First-principles data

monolayer NbOI2 in the NbOI2-type structure, subjected to -2% biaxial strain, after structural optimization of a polar input geometry by DFT (PBEsol) (remark: not checked against measurements; it has no polar well) => valence band edge referenced to the upper vacuum level -5.147 eV, E_C − E_vac,top -4.521 eV
a CuInP2S6-type monolayer of CuInP2S6, at +1% biaxial strain, relaxed from a polar start, dipole pointing up by DFT (r2SCAN) (remark: not checked against measurements) => valence band edge referenced to the upper vacuum level -6.064 eV, E_C − E_vac,top -4.106 eV
a 3-layer stack of MoSe2 in AbA BcB AbA stacking, sites lettered from the bottom, anions in capitals by r2SCAN+rVV10 (remark: not checked against measurements) => valence band edge E_v at the zone centre relative to the vacuum above the top surface -5.246 eV, VBM weight on layer 1 from the bottom 19 %, VBM weight on layer 2 from the bottom 61 %, VBM weight on layer 3 from the bottom 19 %, CBM energy at 0.56 of the distance from Γ to K, referenced to the top-surface vacuum level -4.043 eV, share of the CBM partial charge density in layer 1 from the bottom 29 %
R-type MoS2 homobilayer with AbA BcB stacking, strain: -1% biaxial, stacking order: bottom → top, anions: uppercase by rev-vdW-DF2 with spin-orbit coupling (remark: not checked against measurements) => valence band edge E_v at the zone centre relative to the vacuum above the top surface -5.810 eV, VBM weight on layer 1 from the bottom 47 %, VBM weight on layer 2 from the bottom 53 %, CBM energy at 0.53 of the distance from Γ to K, referenced to the top-surface vacuum level -4.510 eV, share of the CBM partial charge density in layer 1 from the bottom 60 %, share of the CBM partial charge density in layer 2 from the bottom 40 %
an antiparallel bilayer of HfS2 on GaS in AbbA BaC stacking, sites lettered from the bottom, anions in capitals, strained to a common lattice by rev-vdW-DF2 with spin-orbit coupling (remark: not checked against measurements) => E_VBM − E_vac (top-side vacuum, k at 0.20 of Γ→K) -6.323 eV, VBM weight on layer 1 from the bottom 85 %, VBM weight on layer 2 from the bottom 15 %, M-point conduction-band minimum (CBM) measured from the upper-surface vacuum level -5.362 eV, share of the CBM partial charge density in layer 1 from the bottom 1 %, share of the CBM partial charge density in layer 2 from the bottom 99 %
SnS-structured monolayer SnSe, subjected to -2% biaxial strain, after structural optimization of a polar input geometry by DFT (PBEsol) (remark: not checked against measurements; it has no polar well) => valence band edge referenced to the upper vacuum level -3.919 eV, E_C − E_vac,top -3.382 eV
stack of α-In2Se3 (fourfold side down), α-In2Se3 (fourfold side down) and α-In2Se3 (fourfold side up) (bottom to top) in AbBcA BcCaB CbAaC stacking, site order: bottom to top, uppercase = anion by rev-vdW-DF2 (remark: not checked against measurements; rough, as the gap is nearly or fully closed) => valence band edge referenced to the upper vacuum level -5.207 eV, E_C − E_vac,top -5.280 eV
5-layer stack of BN in Ab Bc Cb Ba Ab stacking, site order: bottom to top, uppercase = anion by optB86b-vdW (remark: not checked against measurements) => valence band edge referenced to the upper vacuum level -5.717 eV, E_C − E_vac,top -1.700 eV
antiparallel bilayer PtS2 with AbC AcB stacking, 1 GPa out-of-plane compression, bottom-to-top site notation, anions capitalized by r2SCAN+rVV10 (remark: not checked against measurements) => E_VBM − E_vac (top-side vacuum, k at 0.25 of Γ→K) -6.015 eV, VBM weight on layer 1 from the bottom 55 %, VBM weight on layer 2 from the bottom 45 %, E_C − E_vac (vacuum above, CBM at k = Γ + 0.50(M − Γ)) -4.746 eV, share of the CBM partial charge density in layer 1 from the bottom 41 %, share of the CBM partial charge density in layer 2 from the bottom 59 %
a CuInP2S6-type monolayer of CuInP2Se6, relaxed from a polar start, dipole pointing up by DFT (r2SCAN) (remark: not checked against measurements; another form is lower than the polar one) => valence band edge referenced to the upper vacuum level -5.627 eV, E_C − E_vac,top -4.234 eV
NbOI2-structured monolayer NbOCl2, at +2% strain along the halogen-bridged axis with the other axis held, relaxed from a polar start by DFT (PBEsol) (remark: not checked against measurements) => valence band edge referenced to the upper vacuum level -5.918 eV, E_C − E_vac,top -5.173 eV
antiparallel bilayer SnS2 with AbC AcB stacking, strain: -2% biaxial, stacking order: bottom → top, anions: uppercase by optB86b-vdW (remark: not checked against measurements) => valence band edge referenced to the upper vacuum level -6.687 eV, E_C − E_vac,top -5.379 eV
R-type WSe2 homobilayer with AbA BcB stacking, 2 GPa out-of-plane compression, bottom-to-top site notation, anions capitalized by rev-vdW-DF2 (remark: not checked against measurements) => valence band edge referenced to the upper vacuum level -5.126 eV, E_C − E_vac,top -3.924 eV
stack of MoS2, WS2 and WS2 (bottom to top) in AbA BcB CbC stacking, atomic planes listed from the bottom, A/B/C for anions, layers strained to share one in-plane unit cell by HSE06 on r2SCAN+rVV10 geometries (remark: not checked against measurements) => valence band edge E_v at the zone centre relative to the vacuum above the top surface -5.645 eV, VBM weight on layer 1 from the bottom 12 %, VBM weight on layer 2 from the bottom 61 %, VBM weight on layer 3 from the bottom 27 %, E_C(K) − E_vac,top -4.249 eV, share of the CBM partial charge density in layer 1 from the bottom 100 %
van der Waals heterostructure of monolayer WS2 on polar monolayer Ga2S3 (α-In2Se3 structure), cells: 2×2 on √3×√3, twist: 30°, polar layer: strained to match, dipole toward WS2, fourfold side at the interface by r2SCAN+rVV10 (remark: not checked against measurements) => valence band maximum relative to the vacuum above (at 0.50 of the way from Γ to K in the supercell's folded zone) -5.798 eV, VBM weight on layer 1 from the bottom 100 %, VBM weight on layer 2 from the bottom 0.00 %, conduction band minimum relative to the vacuum above (at K in the supercell's folded zone) -3.988 eV, share of the CBM partial charge density in layer 1 from the bottom 0.00 %, share of the CBM partial charge density in layer 2 from the bottom 100 %
AbA-BcB-CbC-stacked MoSe2/WSe2/MoSe2 heterotrilayer (bottom layer first), atomic planes listed from the bottom, A/B/C for anions, layers strained to share one in-plane unit cell by rev-vdW-DF2 with spin-orbit coupling (remark: not checked against measurements) => VBM at K relative to the vacuum level above -5.137 eV, VBM weight on layer 1 from the bottom 1 %, VBM weight on layer 2 from the bottom 97 %, VBM weight on layer 3 from the bottom 2 %, CBM energy at 0.56 of the distance from Γ to K, referenced to the top-surface vacuum level -4.220 eV, share of the CBM partial charge density in layer 1 from the bottom 39 %
heterostructure of monolayer GaS on polar monolayer CuInP2S6, √3×√3/1×1 supercell, twist angle 30°, polar layer strained to match, its polarization pointing toward GaS, which is on its Cu side by rev-vdW-DF2 with spin-orbit coupling (remark: not checked against measurements) => valence band maximum relative to the vacuum above (at K in the supercell's folded zone) -6.067 eV, VBM weight on layer 1 from the bottom 100 %, VBM weight on layer 2 from the bottom 0.00 %, E_C(supercell Γ) − E_vac(top) -4.591 eV, share of the CBM partial charge density in layer 1 from the bottom 89 %, share of the CBM partial charge density in layer 2 from the bottom 11 %
bilayer heterostructure of H-WSTe atop MoSe2 (stacking sequence AbA BaB, Te-W-S with Te at the interface), atomic planes listed from the bottom, A/B/C for anions, layers strained to share one in-plane unit cell by rev-vdW-DF2 (remark: not checked against measurements) => valence band edge referenced to the upper vacuum level -6.002 eV, E_C − E_vac,top -5.359 eV
a parallel bilayer of HfS2 in AbC AbC stacking, sites lettered from the bottom, anions in capitals by rev-vdW-DF2 (remark: not checked against measurements) => valence band edge referenced to the upper vacuum level -6.492 eV, E_C − E_vac,top -5.381 eV
3-layer stack of WSi2N4 in AbBcBbA BcCaCcB CbBaBbC stacking, site order: bottom to top, uppercase = anion by DFT (LDA) (remark: not checked against measurements) => valence band edge referenced to the upper vacuum level -5.193 eV, E_C − E_vac,top -3.279 eV
a 5-layer stack of GaSe in AbbA BccB CaaC AbbA BccB stacking, sites lettered from the bottom, anions in capitals by optB86b-vdW (remark: not checked against measurements) => valence band edge referenced to the upper vacuum level -5.386 eV, E_C − E_vac,top -4.355 eV
5-layer stack of WS2 in AbA CaC AbA BcB CbC stacking, site order: bottom to top, uppercase = anion by rev-vdW-DF2 with spin-orbit coupling (remark: not checked against measurements) => valence band edge E_v at the zone centre relative to the vacuum above the top surface -5.400 eV, VBM weight on layer 1 from the bottom 2 %, VBM weight on layer 2 from the bottom 12 %, VBM weight on layer 3 from the bottom 34 %, VBM weight on layer 4 from the bottom 41 %, VBM weight on layer 5 from the bottom 11 %
vdW heterobilayer (top layer SnSe2, bottom layer ZrSe2, 0° twist, AbC AbC stacking), atomic planes listed from the bottom, A/B/C for anions, layers strained to share one in-plane unit cell by r2SCAN+rVV10 (remark: not checked against measurements) => valence band edge E_v at the zone centre relative to the vacuum above the top surface -6.049 eV, VBM weight on layer 1 from the bottom 98 %, VBM weight on layer 2 from the bottom 2 %, M-point conduction-band minimum (CBM) measured from the upper-surface vacuum level -5.306 eV, share of the CBM partial charge density in layer 1 from the bottom 50 %, share of the CBM partial charge density in layer 2 from the bottom 50 %
antiparallel bilayer ZrSe2 with AbC AcB stacking, strain: +2% biaxial, stacking order: bottom → top, anions: uppercase by DFT (LDA) (remark: not checked against measurements) => valence band edge referenced to the upper vacuum level -5.748 eV, E_C − E_vac,top -5.354 eV
an antiparallel bilayer of HfSe2 in AbC AcB stacking, under a vertical pressure of 8 GPa, sites lettered from the bottom, anions in capitals by r2SCAN+rVV10 (remark: not checked against measurements) => valence band edge E_v at the zone centre relative to the vacuum above the top surface -5.848 eV, VBM weight on layer 1 from the bottom 61 %, VBM weight on layer 2 from the bottom 39 %, M-point conduction-band minimum (CBM) measured from the upper-surface vacuum level -4.949 eV, share of the CBM partial charge density in layer 1 from the bottom 34 %, share of the CBM partial charge density in layer 2 from the bottom 66 %
an antiparallel bilayer of PtSe2 on SnS2 in AbC BaC stacking, sites lettered from the bottom, anions in capitals, strained to a common lattice by optB86b-vdW (remark: not checked against measurements) => valence band edge referenced to the upper vacuum level -5.796 eV, E_C − E_vac,top -5.571 eV
bilayer MoSSe with the S–S interface (Se–Mo–S/S–Mo–Se) and AbA BcB stacking, site order: bottom to top, uppercase = anion by DFT (LDA) (remark: not checked against measurements) => valence band edge referenced to the upper vacuum level -4.780 eV, E_C − E_vac,top -4.009 eV
antiparallel bilayer of WSi2N4 on MoSi2N4 in AbBcBbA CbBaBbC stacking, atomic planes listed from the bottom, A/B/C for anions, layers strained to share one in-plane unit cell by HSE06 on r2SCAN+rVV10 geometries (remark: not checked against measurements) => valence band edge E_v at the zone centre relative to the vacuum above the top surface -5.570 eV, VBM weight on layer 1 from the bottom 2 %, VBM weight on layer 2 from the bottom 98 %, E_C(K) − E_vac,top -3.502 eV, share of the CBM partial charge density in layer 1 from the bottom 100 %, share of the CBM partial charge density in layer 2 from the bottom 0.00 %
a parallel bilayer of H-MoTe2 in AbA BcB stacking, under a vertical pressure of 1 GPa, sites lettered from the bottom, anions in capitals by optB86b-vdW (remark: not checked against measurements) => valence band edge referenced to the upper vacuum level -4.944 eV, E_C − E_vac,top -4.036 eV
monolayer SnS in the SnS-type structure, strained by -2% along armchair and clamped along zigzag, atoms relaxed from a polar structure by PBEsol with spin-orbit coupling (remark: not checked against measurements; it has no polar well) => E_VBM − E_vac (top-side vacuum, k at 0.80 of Γ→Y) -4.390 eV, conduction band minimum relative to the vacuum above (at 0.80 of the way from Γ to X) -3.221 eV
monolayer HfS2 on a polar monolayer of CuInP2S6, √3×√3 on 1×1 cells, rotated by 30°, the polar layer strained to fit, the polar layer's dipole away from HfS2, which lies on its side without the Cu by rev-vdW-DF2 (remark: not checked against measurements) => valence band edge referenced to the upper vacuum level -6.526 eV, E_C − E_vac,top -5.353 eV
antiparallel bilayer SnSe2 with AbC AcB stacking, 2 GPa out-of-plane compression, bottom-to-top site notation, anions capitalized by r2SCAN+rVV10 (remark: not checked against measurements) => top of the valence band at 0.29 of the distance from Γ to M referred to the vacuum level above -6.276 eV, VBM weight on layer 1 from the bottom 60 %, VBM weight on layer 2 from the bottom 40 %, M-point conduction-band minimum (CBM) measured from the upper-surface vacuum level -5.313 eV, share of the CBM partial charge density in layer 1 from the bottom 33 %, share of the CBM partial charge density in layer 2 from the bottom 67 %